ZrAuGe<sub>2</sub> [C2/m], Hg<sub>Au</sub>, 1 out of 8 | vdW-DF3-opt1 | electronic density of states near the Fermi level (within about 0.4 eV): 0.436 states/eV per atom
CdSnSe<sub>2</sub> [P-1], Cd<sub>Sn</sub><sup>×</sup> (site 2 of 2), 24-atom supercell, referenced to the pure elements | HSE06 hybrid DFT (remark: doubtful: it includes the strain energy of another functional's geometry) | defect formation energy: -0.42 eV
ZrTi<sub>3</sub>Cu<sub>2</sub>Au<sub>6</sub> [I4mm] | DFT (PBEsol) | volume per atom: 16.1 Å^3/atom
Ti<sub>3</sub>MoGa<sub>2</sub> (100) surface [Cmmm], 6.4 Å slab | r2SCAN meta-GGA | surface formation energy: 2.27 J/m²
MnAlSi (010) surface [Pnma], 6.0 Å slab | DFT (PBEsol) | net magnetic moment μ: 0.36 μB/atom
K3VO4 [I-42m], (100) surface, 8.3 Å film | r2SCAN+rVV10 | VBM depth below vacuum: 5.25 eV
CoNi<sub>3</sub>Al<sub>3</sub> (100) surface [Imm2], 6.6 Å slab | r2SCAN+rVV10 | near-E<sub>F</sub> spin polarization: -32.95 % | largest local magnetic moment (spin contribution): 1.889 μ_B
MgPd2Cu [Fm-3m], (110) surface, 8.6 Å film | DFT (PBEsol) (remark: doubtful) | work function φ: 4.44 eV
As2S5 [C2/c], Sn substituting for As, 1 in 8 | HSE06+D3(BJ) | computed HOMO-LUMO gap: 1.196 eV | net magnetic moment of the simulation cell (spin only): 1 μ_B | largest local magnetic moment (spin contribution): 0.248 μ_B
Ag2CuSnS4 [I-4], neutral O interstitial, 32-atom cell, from the pure elements | r2SCAN meta-GGA | defect formation energy: -0.34 eV
spinel Sc<sub>2</sub>ZnO<sub>4</sub>, Ga<sub>Zn</sub>, 1 out of 4 | HSE06 hybrid DFT | computed largest eigenvalue gap in the neighborhood of the Fermi level: 4.411 eV | computed HOMO-LUMO gap: 0.000 eV
Ga<sub>3</sub>BAs<sub>4</sub> [P1], Te<sub>B</sub>, 1 out of 4 | HSE06 hybrid DFT | substitution energy: 1.06 eV